DFT results

Formula, Space group, Case, Method, Remark, Relative lowering of the 300 K lattice thermal conductivity [%], 1/κ_defective − 1/κ_pristine at 300 K [m K/kW]
wurtzite ZnO, P63mc, "V on Zn's site, charge +1, 2 unpaired electrons, no free-carrier scattering, 1e20 defects/cm³, averaged over directions", HSE06 (partly with r2SCAN force constants) + T-matrix and Boltzmann transport, the same calculation in r2SCAN missed its lab check on dopants that give free carriers; the defect's scattering is probably a little low; leaves out scattering by the defect's spin or reorientation, 8.4, 1.7
beta-gallium sesquioxide, C2/m, "Cr_Ga, octahedral Ga site, charge state +1, 2 unpaired electrons, no free-carrier scattering, 1×10²⁰ cm⁻³, direction-averaged", PBEsol (partly with r2SCAN force constants) + T-matrix and Boltzmann transport, "the same calculation in r2SCAN missed its lab check on dopants that give free carriers; the defect's scattering is probably a little low; leaves out scattering by the defect's spin or reorientation; the change in the bonds probably reaches beyond the atoms calculated; probably a little high, from the phonon mesh; sensitive to a small gap between the defect's levels", 10, 6.7
4H-carborundum, P6₃mc, "Taᵢ, 4H polytype, +3 charge state, defect concentration 1×10²⁰ cm⁻³, free-carrier scattering neglected, directionally averaged", HSE06 (partly with r2SCAN force constants) + T-matrix and Boltzmann transport, "the same calculation in r2SCAN missed its lab check on dopants that give free carriers; the defect's scattering is probably a little low; from a small supercell, whose images affect the defect strongly", 79, 7.8